Simulation summary

The (10-10) facet of ZrNbMn4 (P-3m1) (8.3 Å thick) was studied in DFT-PBEsol (remark: doubtful), where its net magnetization equals 0.24 μB/atom.
Within DFT-r2SCAN, Fe8Al3 (R-3m) is found to have a net magnetization of 1.68 μB/atom.
The (010) facet of IrCo5 (Cm) (7.6 Å thick) was studied in GAM, where its net magnetization equals 1.69 μB/atom.
The (101) facet of RhCo4Al5 (P4/mmm) (11.2 Å thick) was studied in r2SCAN+rVV10, where its net magnetization equals 0.25 μB/atom.
The (100) facet of TiFe2Al5 (I4/mmm) (7.8 Å thick) was studied in DFT-PBEsol, where its net magnetization equals 0.48 μB/atom.
Within DFT-HSE06, MnCoFe6Pt2Ni6 (Cm) is found to have a net magnetization of 1.89 μB/atom.
Within DFT-HSE06, the (001) facet of FePt2 (I4/mmm) (5.7 Å thick) is found to have a net magnetization of 1.40 μB/atom.
The (11-20) surface of SrRuOsO6 (P312) (5.3 Å film) was studied in DFT-PBEsol, where its net magnetization equals 0.00 μB/atom.
The (11-20) facet of Rh2Co3Ni (P3m1) (5.1 Å thick) was studied in vdW-DF-cx, where its net magnetization equals 1.19 μB/atom.
ErMn2Ge2 (I4/mmm) was studied in DFT-r2SCAN, where its net magnetization equals 2.03 μB/atom.
Within PBEsol+SOC, the (100) facet of Pr2NBi (P4/nmm) (4.6 Å thick) is found to have a net magnetization of 0.98 μB/atom.
Mg4HfZrFe2Rh8 (I4/mmm) was studied in DFT-PBEsol, where its net magnetization equals 0.53 μB/atom.